DFT results

crystal	system	functional	remark	segregation energy from the film's middle (negative if favorable) [eV per Al]
a free-standing (100) film of 6 cation layers cut from polar orthorhombic (Pca21) HfO2	polar axis c, 1×2 cell, bare, doped with 2 Al for Hf and 1 O vacancy per 51 Å² cell, dopants in the second cation layer	r2SCAN on r2SCAN+rVV10 geometries	the same calculation in r2SCAN+rVV10 missed its lab check; the doped film is only metastable; the doped film is only metastable with the dopants in the middle	-0.400
substrate-free ZrO₂ film 6 cation layers thick, cut parallel to the (1̄11) plane of the monoclinic P21/c crystal	clean surfaces, 2 Al substituting for Zr and 1 O vacancy per 44 Å² cell, dopants in the surface cation layer	PBEsol on r2SCAN+rVV10 geometries	the same calculation in r2SCAN+rVV10 missed its lab check; the doped film is only metastable with the dopants in the middle	-0.568